Simulation summary

ScPdCoGa [No. 216]; LAK (remark: not the ground state); ΔEf: -0.57 eV per atom
YScCu2Ge2 [No. 156], at the lattice parameters of YScAu2Ge2; HSE12s+SOC; DOS near EF (about ±0.2 eV): 0.130 states/eV per atom
LaYO4 [No. 1]; MACE-MPA-0 (machine-learned potential); volume: 14.6 Å³/atom
SrCuRuGe2 [I-4m2]; r2SCAN+rVV10; volume: 18.7 Å³/atom
CaMnSn [No. 129]; M06-SX; highest spin moment of any atom: 4.359 Bohr magnetons
Mg2Zn3CdSe2Te4 [C2]; PET-OMat-S (machine-learned potential); volume: 29.9 Å³/atom
L12 Pt3In [Pm-3m]; DFT-LDA; ΔEf: -0.38 eV per atom
Hg2SbI2 [No. 2]; r2SCAN+D3(BJ); lowest zone-center optical phonon frequency (negative if imaginary): 23.83 cm⁻¹